DFT results

Calculations on an interstitial Hf atom in c-Si (charge 0, spin 1, about C3v symmetry, nucleus: Si with 4 Si at 2.32 to 2.49 Å and 1 Hf at 2.47 Å, 2.47 Å from the atom with the most spin) with PBEsol on HSE06 geometries (remark: the ground state is unsure; sensitive to the k-mesh) yield a net spin on the atom (in its Voronoi cell) of 0.038 electrons.